Calculated properties

gaseous SiCl3(NEt2), name: trichloro(diethylamino)silane
functional: ωB97X-D3(BJ)
largest Cl-Si-N angle: 114 degrees